AlInP₂ [P4̄m2, tetragonal], Mn_Al | DD-RSH-CAM (remark: this method missed its lab check on levels) | emission bandwidth at room temperature for electron capture by a center of charge 0: 0.21 eV
α-quartz GeO2 [P3121], interstitial Fe | DD-RSH-CAM (remark: a lower state may be missing; this method missed its lab check on levels) | emission bandwidth at room temperature for electron capture by a center of charge +3: 0.74 eV
Al7BN8 [Cm], Cd on B's site, an ordered alloy | HSE06 (remark: a charge may not be stable; not checked against measurements) | emission bandwidth at room temperature for electron capture by a center of charge 0: 0.53 eV
ZnMgSe₂ [P4̄m2, tetragonal], Zr_Mg, alloy with an ordered atomic arrangement | HSE06 | photoluminescence linewidth at room temperature for recombination of a valence-band hole with the defect in charge state +1: 0.35 eV
Ge₄SeS₃ [P1̄, triclinic], As_Se, alloy with an ordered atomic arrangement | HSE06 (remark: not checked against measurements) | emission bandwidth at room temperature for electron capture by a center of charge 0: 0.28 eV
magnesium aluminium oxide spinel, Nb_Mg | HSE06 | photoluminescence linewidth at room temperature for recombination of a valence-band hole with the defect in charge state +1: 0.82 eV
dizinc stannate [P4₁22, tetragonal], Ba_Zn, 4c site, 4-fold coordinated by oxygen, average site–O distance 1.99 Å | DD-RSH-CAM | emission bandwidth at room temperature for electron capture by a center of charge +1: 0.64 eV
Al₃InAs₄ [P4̄3m, cubic], Ge_In, alloy with an ordered atomic arrangement | DD-RSH-CAM (remark: not converged with the cell's size; a lower state may be missing; a charge may not be stable; this method missed its lab check on levels) | photoluminescence linewidth at room temperature for recombination of a valence-band hole with the defect in charge state 0: 0.24 eV
alpha-niobium(IV) oxide, F_O, Wyckoff position 16f, coordinated by 3 Nb at 2.08 Å on average | DD-RSH-CAM (remark: a lower state may be missing; a less sure level; may be too shallow; this method missed its lab check on levels) | photoluminescence linewidth at room temperature for recombination of a valence-band hole with the defect in charge state 0: 0.50 eV